PaLa₂Na₃Se₆ (C2/m) by r²SCAN+rVV10 => sizes of spin moments (with spin-orbit coupling, Pa) 1.12 μB
Li2PbNpCl8 (P-1) by r²SCAN+U => other spins edge below the valence band top 0.18 eV, other spins edge above the conduction band bottom 0.68 eV
calcium hafnate (Cmcm) by r²SCAN shifted to the HSE06 gap => onset of direct absorption at 1 per μm 6.04 eV, computed onset above band gap 0.38 eV, onset of direct absorption at 10 per μm 6.46 eV, direct absorption at 589 nm 0.00 per μm, efficiency of an ideal solar cell 0.5 μm thick by direct absorption 0.0 %
CrTaSi (Pnma) by DFT (r2SCAN) => formation energy -0.45 eV/atom
TlK₃S₃ (C2/m) by r²SCAN+rVV10 => hole mass (along [101]) 1.9 m_e, hole mass (along b) 9.3 m_e, hole mass (at 7° from [10−1]) 15 m_e
vanadium dioxide (C2/m) by hybrid DFT (HSE06) => computed least direct gap 1.90 eV
h-BN-type magnesia by r²SCAN shifted to the HSE06 gap => onset of direct absorption at 1 per μm 5.11 eV, computed onset above band gap 0.07 eV, onset of direct absorption at 10 per μm 6.11 eV, direct absorption at 589 nm 0.00 per μm, efficiency of an ideal solar cell 0.5 μm thick by direct absorption 0.0 %
WRuZn (P4/nmm) by DFT (r2SCAN) => unscreened plasma energy of free electrons 3.27 eV, least unscreened plasma energy over polarisations 1.53 eV, lowest plasmon 15.94 eV, sunlight absorbed by an opaque piece 42 %, daylight through a 10 nm film 13 %, width of hyperbolic range 0.13 eV